DFT results

| Compound | Space group | Theory | Result |
|---|---|---|---|
| Zr-Co-Ni-Al compound Zr3Co2NiAl3 | P-62m, no. 189 | r2SCAN | reflectance at a wavelength of 450 nm 56 %; reflectance at a wavelength of 550 nm 61 %; reflectance at a wavelength of 633 nm 60 %; reflectance at a wavelength of 650 nm 59 % |
| Sc-Cu-Zn compound Sc3CuZn2 | Cmmm, no. 65 | r2SCAN | Im ε_inter at ħω = 0.5 eV 24; Im ε_inter at ħω = 0.75 eV 9.5; Im ε_inter at ħω = 1 eV 7.2; Im ε_inter at ħω = 1.25 eV 12; Im ε_inter at ħω = 1.5 eV 14; Im ε_inter at ħω = 2 eV 13 |
| Rb3PuO4(OH)2·H2O | P21/c | r2SCAN | hole effective mass at 2° from the a axis 29 m₀ |
| La4 N1 P1 Se2 | P2/m, no. 10 | r²SCAN+rVV10 | mean Bader charge on lanthanum atoms 1.62 e; mean Bader charge on phosphorus atoms -1.84 e; mean Bader charge on nitrogen atoms -1.87 e; mean Bader charge on selenium atoms -1.39 e |
| La-Ir-Sn compound La5Ir2Sn | I4/mcm, no. 140 | r2SCAN | saturation magnetisation μ_0M_s 0.020 T; spin polarisation at the Fermi level 2 % |
| AgTi4S8 | C2/m | r2SCAN | density of states at the Fermi energy 0.43 per eV per atom |
| CuUSn2S5 (copper uranium tin sulfide) | Cmc2_1, no. 36 | r²SCAN+rVV10 | formation energy relative to the convex hull 64 meV/atom; atomization energy per atom 4.48 eV atom⁻¹; mass density 5.52 g cm⁻³; formation energy per atom including spin-orbit coupling -0.879 eV atom⁻¹ |
| Tb-Pt-Sn compound TbPtSn | P-62m, no. 189 | r2SCAN | L* value 76; a* coordinate in CIELAB color space 0.00; CIE b* 7; C* 7 |